DFT results

We ran r2SCAN on Sb migration by the interstitial mechanism in hexagonal La2O3 (P-3m1) (path: the lowest for long-range travel within one plane, charge -1) (remark: not checked against measurements) and found that its ΔP$_{min}$, lowest principal value of the transition-state elastic dipole tensor less the orientational average of the ground-state one (P > 0 for expansion) is 1.3 eV, its second-largest eigenvalue of the migration dipole tensor P$_{sad}$ − ⟨P$_{gs}$⟩, ground state averaged over its orientations, positive sign for dilation is 2.7 eV and its max. principal value of the migration dipole tensor, transition state minus orientational average of the ground state (> 0 for expansion) is 12.1 eV.
When interstitial H diffusion in rock salt titanium monocarbide (Fm$\bar{3}$m) (path: the lowest for long-range travel) is calculated with PBEsol (remark: a doubtful electronic state; not checked against measurements), the ΔP$_{min}$, lowest principal value of the transition-state elastic dipole tensor less the orientational average of the ground-state one (P > 0 for expansion) is -2.7 eV, the second-largest eigenvalue of the migration dipole tensor P$_{sad}$ − ⟨P$_{gs}$⟩, ground state averaged over its orientations, positive sign for dilation is -1.2 eV and the max. principal value of the migration dipole tensor, transition state minus orientational average of the ground state (> 0 for expansion) is -1.2 eV.
We ran HSE06 on interstitial Be diffusion in CuAu-I ordered In$_{0.5}$Ga$_{0.5}$As (an ordered alloy, path: the lowest for long-range travel within one plane, charge +2) (remark: a rival form or path lies close; not checked against measurements) and found that its ΔP$_{min}$, lowest principal value of the transition-state elastic dipole tensor less the orientational average of the ground-state one (P > 0 for expansion) is -1.0 eV, its second-largest eigenvalue of the migration dipole tensor P$_{sad}$ − ⟨P$_{gs}$⟩, ground state averaged over its orientations, positive sign for dilation is -0.8 eV and its max. principal value of the migration dipole tensor, transition state minus orientational average of the ground state (> 0 for expansion) is 3.1 eV.
We ran RPBE on interstitial N diffusion in Mo (molybdenum) (path: the lowest for long-range travel) (remark: the same calculation in PBEsol missed its lab check) and found that its ΔP$_{min}$, lowest principal value of the transition-state elastic dipole tensor less the orientational average of the ground-state one (P > 0 for expansion) is -1.7 eV, its second-largest eigenvalue of the migration dipole tensor P$_{sad}$ − ⟨P$_{gs}$⟩, ground state averaged over its orientations, positive sign for dilation is 4.7 eV and its max. principal value of the migration dipole tensor, transition state minus orientational average of the ground state (> 0 for expansion) is 4.7 eV.
We ran HSE06 on interstitial O diffusion in InP (indium(III) phosphide) (path: the lowest for long-range travel, charge 0) (remark: the same calculation in r2SCAN missed its lab check) and found that its ΔP$_{min}$, lowest principal value of the transition-state elastic dipole tensor less the orientational average of the ground-state one (P > 0 for expansion) is -3.1 eV, its second-largest eigenvalue of the migration dipole tensor P$_{sad}$ − ⟨P$_{gs}$⟩, ground state averaged over its orientations, positive sign for dilation is -2.5 eV and its max. principal value of the migration dipole tensor, transition state minus orientational average of the ground state (> 0 for expansion) is 0.7 eV.
We ran HSE06 on vacancy-mediated Se diffusion on the Ge sublattice in Ge (germanium) (path: the lowest for long-range travel, charge -2) (remark: the same calculation in r2SCAN missed its lab check) and found that its ΔP$_{min}$, lowest principal value of the transition-state elastic dipole tensor less the orientational average of the ground-state one (P > 0 for expansion) is -5.0 eV, its second-largest eigenvalue of the migration dipole tensor P$_{sad}$ − ⟨P$_{gs}$⟩, ground state averaged over its orientations, positive sign for dilation is -0.7 eV and its max. principal value of the migration dipole tensor, transition state minus orientational average of the ground state (> 0 for expansion) is 1.6 eV.
When Sn migration by the interstitial mechanism in Si2N2O (Cmc21) (path: the lowest for long-range travel along one line, charge +2) is calculated with PBEsol (remark: not checked against measurements), the ΔP$_{min}$, lowest principal value of the transition-state elastic dipole tensor less the orientational average of the ground-state one (P > 0 for expansion) is -4.9 eV, the second-largest eigenvalue of the migration dipole tensor P$_{sad}$ − ⟨P$_{gs}$⟩, ground state averaged over its orientations, positive sign for dilation is -1.0 eV and the max. principal value of the migration dipole tensor, transition state minus orientational average of the ground state (> 0 for expansion) is 8.9 eV.
We ran PBEsol on H migration by the interstitial mechanism in InGaZnO4 (P2/m) (with its cations ordered, path: the lowest for long-range travel along one line, charge +1) (remark: a rival form or path lies close; not checked against measurements) and found that its ΔP$_{min}$, lowest principal value of the transition-state elastic dipole tensor less the orientational average of the ground-state one (P > 0 for expansion) is -5.1 eV, its second-largest eigenvalue of the migration dipole tensor P$_{sad}$ − ⟨P$_{gs}$⟩, ground state averaged over its orientations, positive sign for dilation is -1.4 eV and its max. principal value of the migration dipole tensor, transition state minus orientational average of the ground state (> 0 for expansion) is 4.4 eV.
We ran PBEsol on interstitial Cr diffusion in monoclinic ordered Hf$_{0.5}$Zr$_{0.5}$O$_{2}$ (Pc) (an ordered alloy, path: the lowest for long-range travel along one line, charge 0) (remark: a change of spin could lower the barrier; a rival form or path lies close; the supercell may bias an open shell's anisotropy; not checked against measurements) and found that its ΔP$_{min}$, lowest principal value of the transition-state elastic dipole tensor less the orientational average of the ground-state one (P > 0 for expansion) is -2.9 eV, its second-largest eigenvalue of the migration dipole tensor P$_{sad}$ − ⟨P$_{gs}$⟩, ground state averaged over its orientations, positive sign for dilation is 4.8 eV and its max. principal value of the migration dipole tensor, transition state minus orientational average of the ground state (> 0 for expansion) is 14.6 eV.
When vacancy-mediated Au self-diffusion in Au (gold) (path: a nearest-neighbour hop) is calculated with RPBE (remark: the same calculation in PBEsol missed its lab check), the ΔP$_{min}$, lowest principal value of the transition-state elastic dipole tensor less the orientational average of the ground-state one (P > 0 for expansion) is 0.9 eV, the second-largest eigenvalue of the migration dipole tensor P$_{sad}$ − ⟨P$_{gs}$⟩, ground state averaged over its orientations, positive sign for dilation is 1.5 eV and the max. principal value of the migration dipole tensor, transition state minus orientational average of the ground state (> 0 for expansion) is 5.0 eV.
When vacancy-mediated Ag diffusion on the Ti sublattice in C54 titanium disilicide (Fddd) (path: the lowest for long-range travel along one line) is calculated with PBEsol (remark: a rival form or path lies close; not checked against measurements), the ΔP$_{min}$, lowest principal value of the transition-state elastic dipole tensor less the orientational average of the ground-state one (P > 0 for expansion) is -1.1 eV, the second-largest eigenvalue of the migration dipole tensor P$_{sad}$ − ⟨P$_{gs}$⟩, ground state averaged over its orientations, positive sign for dilation is 5.7 eV and the max. principal value of the migration dipole tensor, transition state minus orientational average of the ground state (> 0 for expansion) is 18.4 eV.
We ran HSE06 on Cl migration by the interstitial mechanism in zinc-blende GaAs (F-43m) (path: the lowest for long-range travel, charge +1) (remark: a rival form or path lies close; the same calculation in r2SCAN missed its lab check) and found that its ΔP$_{min}$, lowest principal value of the transition-state elastic dipole tensor less the orientational average of the ground-state one (P > 0 for expansion) is -0.3 eV, its second-largest eigenvalue of the migration dipole tensor P$_{sad}$ − ⟨P$_{gs}$⟩, ground state averaged over its orientations, positive sign for dilation is 0.1 eV and its max. principal value of the migration dipole tensor, transition state minus orientational average of the ground state (> 0 for expansion) is 5.7 eV.
We ran PBEsol on interstitial Pd diffusion in Si (silicon) (path: the lowest for long-range travel, charge 0) (remark: the same calculation in r2SCAN missed its lab check) and found that its ΔP$_{min}$, lowest principal value of the transition-state elastic dipole tensor less the orientational average of the ground-state one (P > 0 for expansion) is 1.4 eV, its second-largest eigenvalue of the migration dipole tensor P$_{sad}$ − ⟨P$_{gs}$⟩, ground state averaged over its orientations, positive sign for dilation is 3.8 eV and its max. principal value of the migration dipole tensor, transition state minus orientational average of the ground state (> 0 for expansion) is 3.8 eV.
When Ta migration by the interstitial mechanism in zinc-blende SiGe (F-43m) (an ordered alloy, path: the lowest for long-range travel, charge +1) is calculated with PBEsol (remark: not checked against measurements), the ΔP$_{min}$, lowest principal value of the transition-state elastic dipole tensor less the orientational average of the ground-state one (P > 0 for expansion) is 5.1 eV, the second-largest eigenvalue of the migration dipole tensor P$_{sad}$ − ⟨P$_{gs}$⟩, ground state averaged over its orientations, positive sign for dilation is 5.6 eV and the max. principal value of the migration dipole tensor, transition state minus orientational average of the ground state (> 0 for expansion) is 12.0 eV.
When interstitial In diffusion in 3C-silicon carbide (F$\bar{4}$3m) (path: the lowest for long-range travel, charge +3) is calculated with PBEsol (remark: not checked against measurements), the ΔP$_{min}$, lowest principal value of the transition-state elastic dipole tensor less the orientational average of the ground-state one (P > 0 for expansion) is -7.4 eV, the second-largest eigenvalue of the migration dipole tensor P$_{sad}$ − ⟨P$_{gs}$⟩, ground state averaged over its orientations, positive sign for dilation is -4.7 eV and the max. principal value of the migration dipole tensor, transition state minus orientational average of the ground state (> 0 for expansion) is 21.7 eV.
We ran HSE06 on Sn migration by the interstitial mechanism in wurtzite AlN (P63mc) (path: the lowest for long-range travel within one plane, charge 0) (remark: depends on the cell's size; a rival form or path lies close; not checked against measurements) and found that its ΔP$_{min}$, lowest principal value of the transition-state elastic dipole tensor less the orientational average of the ground-state one (P > 0 for expansion) is -9.6 eV, its second-largest eigenvalue of the migration dipole tensor P$_{sad}$ − ⟨P$_{gs}$⟩, ground state averaged over its orientations, positive sign for dilation is -5.8 eV and its max. principal value of the migration dipole tensor, transition state minus orientational average of the ground state (> 0 for expansion) is 15.3 eV.
When Mg migration by the vacancy mechanism in fcc Ir (Fm-3m) (path: the lowest for long-range travel, on Ir's site, paired with a vacancy of Ir) is calculated with RPBE (remark: the same calculation in PBEsol missed its lab check), the ΔP$_{min}$, lowest principal value of the transition-state elastic dipole tensor less the orientational average of the ground-state one (P > 0 for expansion) is -2.6 eV, the second-largest eigenvalue of the migration dipole tensor P$_{sad}$ − ⟨P$_{gs}$⟩, ground state averaged over its orientations, positive sign for dilation is 5.5 eV and the max. principal value of the migration dipole tensor, transition state minus orientational average of the ground state (> 0 for expansion) is 18.9 eV.
We ran HSE06 on C migration by the interstitial mechanism in rutile GeO2 (P42/mnm) (path: the lowest for long-range travel along one line, charge +4) (remark: not checked against measurements) and found that its ΔP$_{min}$, lowest principal value of the transition-state elastic dipole tensor less the orientational average of the ground-state one (P > 0 for expansion) is -12.9 eV, its second-largest eigenvalue of the migration dipole tensor P$_{sad}$ − ⟨P$_{gs}$⟩, ground state averaged over its orientations, positive sign for dilation is 7.9 eV and its max. principal value of the migration dipole tensor, transition state minus orientational average of the ground state (> 0 for expansion) is 17.2 eV.
We ran PBEsol on interstitial N diffusion in c-boron arsenide (path: the lowest for long-range travel, charge -1) (remark: a rival form or path lies close; not checked against measurements) and found that its ΔP$_{min}$, lowest principal value of the transition-state elastic dipole tensor less the orientational average of the ground-state one (P > 0 for expansion) is -8.8 eV, its second-largest eigenvalue of the migration dipole tensor P$_{sad}$ − ⟨P$_{gs}$⟩, ground state averaged over its orientations, positive sign for dilation is -0.4 eV and its max. principal value of the migration dipole tensor, transition state minus orientational average of the ground state (> 0 for expansion) is 11.6 eV.
We ran HSE06 on interstitial B diffusion in cubic C (carbon) (Fd$\bar{3}$m) (path: the lowest for long-range travel, charge -1) (remark: the same calculation in r2SCAN missed its lab check) and found that its ΔP$_{min}$, lowest principal value of the transition-state elastic dipole tensor less the orientational average of the ground-state one (P > 0 for expansion) is -29.9 eV, its second-largest eigenvalue of the migration dipole tensor P$_{sad}$ − ⟨P$_{gs}$⟩, ground state averaged over its orientations, positive sign for dilation is 4.4 eV and its max. principal value of the migration dipole tensor, transition state minus orientational average of the ground state (> 0 for expansion) is 18.9 eV.
When vacancy-mediated Ta diffusion on the Ru sublattice in Ru (ruthenium metal) (path: the lowest for long-range travel) is calculated with r2SCAN (remark: a rival form or path lies close; the same calculation in PBEsol missed its lab check), the ΔP$_{min}$, lowest principal value of the transition-state elastic dipole tensor less the orientational average of the ground-state one (P > 0 for expansion) is 1.4 eV, the second-largest eigenvalue of the migration dipole tensor P$_{sad}$ − ⟨P$_{gs}$⟩, ground state averaged over its orientations, positive sign for dilation is 6.6 eV and the max. principal value of the migration dipole tensor, transition state minus orientational average of the ground state (> 0 for expansion) is 11.0 eV.
We ran PBEsol on vacancy-mediated Mg diffusion on the Ga sublattice in beta-gallia (C2/m) (path: the lowest for long-range travel along one line, charge -4) (remark: the pair may not be bound; a rival form or path lies close; not checked against measurements) and found that its ΔP$_{min}$, lowest principal value of the transition-state elastic dipole tensor less the orientational average of the ground-state one (P > 0 for expansion) is -10.4 eV, its second-largest eigenvalue of the migration dipole tensor P$_{sad}$ − ⟨P$_{gs}$⟩, ground state averaged over its orientations, positive sign for dilation is -0.4 eV and its max. principal value of the migration dipole tensor, transition state minus orientational average of the ground state (> 0 for expansion) is 2.0 eV.
We ran HSE06 on interstitial C diffusion in bixbyite indium sesquioxide (Ia$\bar{3}$) (path: the lowest for long-range travel, charge +4) (remark: a rival form or path lies close; not checked against measurements) and found that its ΔP$_{min}$, lowest principal value of the transition-state elastic dipole tensor less the orientational average of the ground-state one (P > 0 for expansion) is -9.1 eV, its second-largest eigenvalue of the migration dipole tensor P$_{sad}$ − ⟨P$_{gs}$⟩, ground state averaged over its orientations, positive sign for dilation is 2.1 eV and its max. principal value of the migration dipole tensor, transition state minus orientational average of the ground state (> 0 for expansion) is 4.8 eV.
When Fe migration by the interstitial mechanism in alpha-quartz SiO2 (P3221) (path: the lowest for long-range travel along one line, charge +1) is calculated with r2SCAN (remark: the supercell may bias an open shell's anisotropy; not checked against measurements), the ΔP$_{min}$, lowest principal value of the transition-state elastic dipole tensor less the orientational average of the ground-state one (P > 0 for expansion) is -3.2 eV, the second-largest eigenvalue of the migration dipole tensor P$_{sad}$ − ⟨P$_{gs}$⟩, ground state averaged over its orientations, positive sign for dilation is -1.1 eV and the max. principal value of the migration dipole tensor, transition state minus orientational average of the ground state (> 0 for expansion) is 1.7 eV.
We ran r2SCAN on vacancy-mediated C diffusion on the O sublattice in baddeleyite-type hafnium dioxide (path: the lowest for long-range travel along one line, charge 0) (remark: not checked against measurements) and found that its ΔP$_{min}$, lowest principal value of the transition-state elastic dipole tensor less the orientational average of the ground-state one (P > 0 for expansion) is -11.4 eV, its second-largest eigenvalue of the migration dipole tensor P$_{sad}$ − ⟨P$_{gs}$⟩, ground state averaged over its orientations, positive sign for dilation is 14.1 eV and its max. principal value of the migration dipole tensor, transition state minus orientational average of the ground state (> 0 for expansion) is 19.0 eV.
We ran r2SCAN on interstitial Pd diffusion in monoclinic zirconium oxide (P2$_{1}$/c) (path: the lowest for long-range travel within one plane, charge 0) (remark: not checked against measurements) and found that its ΔP$_{min}$, lowest principal value of the transition-state elastic dipole tensor less the orientational average of the ground-state one (P > 0 for expansion) is 2.3 eV, its second-largest eigenvalue of the migration dipole tensor P$_{sad}$ − ⟨P$_{gs}$⟩, ground state averaged over its orientations, positive sign for dilation is 14.7 eV and its max. principal value of the migration dipole tensor, transition state minus orientational average of the ground state (> 0 for expansion) is 23.6 eV.
When interstitial Cl diffusion in anatase titania (I4$_{1}$/amd) (path: the lowest for long-range travel within one plane, charge -1) is calculated with r2SCAN (remark: a rival form or path lies close; not checked against measurements), the ΔP$_{min}$, lowest principal value of the transition-state elastic dipole tensor less the orientational average of the ground-state one (P > 0 for expansion) is -10.6 eV, the second-largest eigenvalue of the migration dipole tensor P$_{sad}$ − ⟨P$_{gs}$⟩, ground state averaged over its orientations, positive sign for dilation is -4.5 eV and the max. principal value of the migration dipole tensor, transition state minus orientational average of the ground state (> 0 for expansion) is 3.4 eV.
We ran r2SCAN on Cu migration by the interstitial mechanism in cubic Sc2O3 (Ia-3) (path: the lowest for long-range travel, charge +1) (remark: a rival form or path lies close; not checked against measurements) and found that its ΔP$_{min}$, lowest principal value of the transition-state elastic dipole tensor less the orientational average of the ground-state one (P > 0 for expansion) is -4.7 eV, its second-largest eigenvalue of the migration dipole tensor P$_{sad}$ − ⟨P$_{gs}$⟩, ground state averaged over its orientations, positive sign for dilation is 3.0 eV and its max. principal value of the migration dipole tensor, transition state minus orientational average of the ground state (> 0 for expansion) is 4.5 eV.
When interstitial N diffusion in W (tungsten) (path: the lowest for long-range travel) is calculated with RPBE (remark: the same calculation in PBEsol missed its lab check), the ΔP$_{min}$, lowest principal value of the transition-state elastic dipole tensor less the orientational average of the ground-state one (P > 0 for expansion) is -1.2 eV, the second-largest eigenvalue of the migration dipole tensor P$_{sad}$ − ⟨P$_{gs}$⟩, ground state averaged over its orientations, positive sign for dilation is 5.2 eV and the max. principal value of the migration dipole tensor, transition state minus orientational average of the ground state (> 0 for expansion) is 5.2 eV.
When interstitial H diffusion in rock salt zirconium mononitride (path: the lowest for long-range travel) is calculated with r2SCAN (remark: not checked against measurements), the ΔP$_{min}$, lowest principal value of the transition-state elastic dipole tensor less the orientational average of the ground-state one (P > 0 for expansion) is -3.0 eV, the second-largest eigenvalue of the migration dipole tensor P$_{sad}$ − ⟨P$_{gs}$⟩, ground state averaged over its orientations, positive sign for dilation is 4.2 eV and the max. principal value of the migration dipole tensor, transition state minus orientational average of the ground state (> 0 for expansion) is 9.0 eV.
We ran DD-r²SCAN on interstitial P diffusion in tetragonal ZrSiO$_{4}$ (zirconium orthosilicate) (I4$_{1}$/amd) (path: the lowest for long-range travel along one line, charge -1) (remark: a rival form or path lies close; not checked against measurements) and found that its ΔP$_{min}$, lowest principal value of the transition-state elastic dipole tensor less the orientational average of the ground-state one (P > 0 for expansion) is -11.0 eV, its second-largest eigenvalue of the migration dipole tensor P$_{sad}$ − ⟨P$_{gs}$⟩, ground state averaged over its orientations, positive sign for dilation is -4.0 eV and its max. principal value of the migration dipole tensor, transition state minus orientational average of the ground state (> 0 for expansion) is 9.3 eV.
We ran HSE06 on F migration by the interstitial mechanism in α-Al2O3 (R-3c) (path: the lowest for long-range travel within one plane, charge +1) (remark: a rival form or path lies close; not checked against measurements) and found that its ΔP$_{min}$, lowest principal value of the transition-state elastic dipole tensor less the orientational average of the ground-state one (P > 0 for expansion) is -7.8 eV, its second-largest eigenvalue of the migration dipole tensor P$_{sad}$ − ⟨P$_{gs}$⟩, ground state averaged over its orientations, positive sign for dilation is -5.2 eV and its max. principal value of the migration dipole tensor, transition state minus orientational average of the ground state (> 0 for expansion) is 6.6 eV.